{"compound": "Ge(100)-(2×1) with 0.5 ML SH and 0.5 ML H (one of each on every dimer, SH all on one side of the row)", "system": "band of the S-H stretch of weakly hydrogen-bonded SH bonded to Ge (3 modes per cell), simulation cell of 1.3 nm²", "method": "PBEsol", "remark": "not checked against measurements", "infrared intensity (per cell, field normal to the surface) [km/mol]": 0.4}
{"compound": "Q³ α-cristobalite SiO2(101) surface (4.9 SiOH nm⁻²)", "system": "band of the rock of CH3 bonded to N (the highest in wavenumber of 3 such; 3 modes per cell) at the reacting site after the step O-H* + Mo(NMe2)4 → O-Mo(NMe2)3* + HNMe2, simulation cell of 1.6 nm²", "method": "PBEsol", "remark": "not checked against measurements; the product may have lower forms", "infrared intensity (per cell, field normal to the surface) [km/mol]": 4.4}
{"compound": "hydroxylated α-Al2O3(0001), with 15.3 bridging OH per nm²", "system": "band of the O-H stretch of hydrogen-bonded OH bonded to two Al (the higher in wavenumber of 2 such; one mode per cell) at the reacting site before the step O-SiMe3* + TiCl4 → O-TiCl3* + SiMe3Cl (earlier: SiMe3(NMe2) binds at O-H and loses NMe2 as HNMe2), 1.4 nm² cell", "method": "r²SCAN+rVV10", "remark": "not checked against measurements", "infrared intensity (per cell, field normal to the surface) [km/mol]": 140}
{"compound": "hydroxylated MgO(111), bridging OH density 13.1/nm²", "system": "band of the O-H stretch of hydrogen-bonded OH bonded to three Mg (3 modes per cell) at the reacting site after the step O-H* + HfCl4 → O-HfCl3* + HCl, simulation cell of 0.9 nm²", "method": "rev-vdW-DF2", "remark": "not checked against measurements; the product may have lower forms", "infrared intensity (per cell, field normal to the surface) [km/mol]": 260}
{"compound": "H/Si(110) (H-capped everywhere but the reacting site)", "system": "band of the bend of SiH bonded to three Si (4 modes per cell) at the reacting site before the step Si2H5* → SiH* + SiH4(g) (at two bonded surface atoms (Si-Si2H5 and Si-H)), simulation cell of 1.3 nm²", "method": "r²SCAN+rVV10", "remark": "not checked against measurements", "infrared intensity (per cell, field normal to the surface) [km/mol]": 2.8}
{"compound": "bare ZnO(10-10) in the wurtzite structure", "system": "band of the antisymmetric Zn-O stretch of O bonded to Mo and three Zn (the lower in wavenumber of 2 such; one mode per cell) at the reacting site after the step MoO2Cl2 → MoO2Cl* + Cl*, simulation cell of 1.3 nm²", "method": "rev-vdW-DF2", "remark": "not checked against measurements; the product may have lower forms; less sure, as it couples to atoms that were held", "infrared intensity (per cell, field normal to the surface) [km/mol]": 0.0}
{"compound": "β-Si3N4(0001) with surface densities of 6.0 nm⁻² for NH2 and 6.0 nm⁻² for NH", "system": "band of the bend of NH bonded to two Si (the 2nd highest in wavenumber of 4 such; one mode per cell) at the reacting site after the step N-H* + SiCl4 → N-SiCl3* + HCl, simulation cell of 1.5 nm²", "method": "rev-vdW-DF2", "remark": "not checked against measurements; the product may have lower forms", "infrared intensity (per cell, field normal to the surface) [km/mol]": 0.0}
{"compound": "amorphous InGaZnO4 with a surface OH density of 6.9 nm⁻²", "system": "band of the Hf-O stretch of OH bonded to Ga and Hf (one mode per cell) at the reacting site after the step O-H* + HfCl4 → O-HfCl3* + HCl, simulation cell of 1.2 nm²", "method": "rev-vdW-DF2", "remark": "not checked against measurements; one small patch, and a learned potential made the glass; the product may have lower forms", "infrared intensity (per cell, field normal to the surface) [km/mol]": 11}
{"compound": "(2×2)-O/Ru(0001), 0.25 ML in hcp hollow sites", "system": "band of the antisymmetric C-H stretch of CH3 bonded to N (the higher in wavenumber of 2 such; 9 modes per cell) at the reacting site after the step Ti(NMe2)4 → Ti(NMe2)3* + NMe2*, simulation cell of 1.0 nm²", "method": "rev-vdW-DF2", "remark": "not checked against measurements; the product may have lower forms", "infrared intensity (per cell, field normal to the surface) [km/mol]": 14}
{"compound": "hydroxylated m-HfO2(-111) (2.3 terminal OH and 2.3 μ-OH per nm²)", "system": "band of the bend of OH bonded to two Hf (mixed with the Hf-O stretch of OH bonded to two Hf; the 4th highest in wavenumber of 4 such; one mode per cell) at the reacting site after the step (O)2HfCl2* + H2O → (O)2HfCl(OH)* + HCl (earlier: HfCl4 binds at O-H and loses Cl as HCl, then the grafted group loses Cl as HCl to another O-H), simulation cell of 1.3 nm²", "method": "r²SCAN+rVV10", "remark": "not checked against measurements; the product may have lower forms; less sure, as it couples to atoms that were held", "infrared intensity (per cell, field normal to the surface) [km/mol]": 19}
{"compound": "Si0.5Ge0.5(100)-(2×1):H (one H bonded to each dimer atom)", "system": "band of the C-H stretch of CH2 bonded to C and N (the higher in wavenumber of 2 such; 2 modes per cell) at the reacting site after the step Si-H* + Hf(NEtMe)4 → Si-Hf(NEtMe)3* + HNEtMe, simulation cell of 1.2 nm²", "method": "PBEsol", "remark": "not checked against measurements; one random arrangement of the alloy; the product may have lower forms", "infrared intensity (per cell, field normal to the surface) [km/mol]": 2.1}
{"compound": "Cu(111) with no preadsorbed species", "system": "band of the symmetric Cu-O stretch of O bonded to three Cu (one mode per cell) at the reacting site after the step MoO2Cl2 → MoOCl2* + O*, simulation cell of 0.9 nm²", "method": "PBEsol", "remark": "not checked against measurements; the product may have lower forms", "infrared intensity (per cell, field normal to the surface) [km/mol]": 2.1}